Simulation summary

cubic lanthanum gold oxide La3AuO (Pm-3m), (211) slab; r2SCAN+rVV10; work function Φ 2.73 eV
BaSrAuGe3 (Fmmm), (011) surface; r2SCAN meta-GGA; work function Φ 2.48 eV
hexagonal Nb-Ir-Zn compound NbIrZn (P-62m), (30-32) slab; r2SCAN meta-GGA; work function Φ 4.44 eV
L10 IrTi, (101) slab; r2SCAN meta-GGA; work function Φ 4.35 eV
cubic thorium phosphide ThP (Fm-3m), (100) slab; r2SCAN meta-GGA; work function Φ 2.92 eV
tetragonal thorium silicide ThSi2 (I4_1/amd), (001) slab; DFT (PBEsol); work function Φ 4.45 eV
orthorhombic praseodymium copper germanide PrCuGe2 (Cmcm), (001) slab; r2SCAN meta-GGA; work function Φ 3.84 eV
tetragonal Pt-Be-Cd compound Pt5Be4Cd (P4/mmm), (001) slab; DFT-LDA; work function Φ 3.57 eV
Sr2NiGe3 (Fmmm), (012) surface, no spin; DFT (PBEsol); work function Φ 3.51 eV
trigonal iron silicide Fe2Si (P-3m1), (10-10) slab; r2SCAN meta-GGA; work function Φ 4.54 eV
LaAgSi2 (Cmcm), (150) surface; DFT (PBEsol); work function Φ 3.80 eV
SrPd2Tl2 (Pnma), (100) surface; r2SCAN meta-GGA; work function Φ 3.12 eV
cubic Ta-Nb-Ru compound Ta2NbRu (Fm-3m), (110) slab; r2SCAN meta-GGA; work function Φ 4.50 eV
D022 NbPd3 (I4/mmm), (112) surface; r2SCAN meta-GGA; work function Φ 4.83 eV
orthorhombic Ca-Pd-Sn compound CaPdSn2 (Cmcm), (010) slab; r2SCAN meta-GGA; work function Φ 3.00 eV
orthorhombic Ru-Rh compound Ru5Rh7 (Cmmm), (041) slab; RPBE; work function Φ 4.62 eV
Sb (Pm-3m), (100) surface; r2SCAN+rVV10; work function Φ 4.26 eV; vs measured: Sb (R-3m): work function 4.7 eV (single crystal, (100) face)
hexagonal Zr-Cd-Bi compound Zr5CdBi3 (P6_3/mcm), (11-20) slab; r2SCAN meta-GGA; work function Φ 3.67 eV
tetragonal Ca-Pt-Ga compound CaPt4Ga2 (I4/mmm), (111) slab; r2SCAN meta-GGA; work function Φ 4.26 eV
orthorhombic iridium germanide IrGe (Pnma), (101) slab; r2SCAN meta-GGA; work function Φ 4.96 eV
rhombohedral Zr-Ir-Al compound Zr2IrAl3 (R-3m), (11-20) slab; r2SCAN meta-GGA; work function Φ 4.17 eV
trigonal Ti-Cu-Al compound Ti3Cu4Al2 (P-3m1), (11-21) slab; r2SCAN meta-GGA; work function Φ 4.09 eV
hexagonal gallium titanium nitride GaTi3N2 (P6_3/mmc), (10-10) slab; r2SCAN meta-GGA; work function Φ 3.57 eV
tetragonal Pd-Sn-Bi compound Pd12SnBi3 (P4/mmm), (114) slab; r2SCAN meta-GGA; work function Φ 4.49 eV
RhIr4 (I4/m), (101) surface; r2SCAN meta-GGA; work function Φ 4.93 eV
ScPd3Sn (Cmcm), (110) surface; r2SCAN meta-GGA; work function Φ 4.31 eV
B2 AuSc, (110) slab; r2SCAN+rVV10; work function Φ 3.79 eV
trigonal potassium copper sulfide KCu4S4 (P-3m1), (10-13) slab; r2SCAN meta-GGA; work function Φ 4.54 eV
cubic Ta-Al compound Ta3Al (Pm-3n), (210) slab; r2SCAN meta-GGA; work function Φ 4.28 eV
Hf2Ti3Ge4 (P21/c), (102) surface; r2SCAN meta-GGA; work function Φ 4.12 eV
hexagonal tungsten nickel phosphide WNiP2 (P6_3/mmc), (10-13) slab, spin-paired calculation; r2SCAN meta-GGA; work function Φ 4.90 eV
cubic V-Fe-Ni compound V6FeNi (Pm-3), (111) slab; r2SCAN meta-GGA; work function Φ 3.94 eV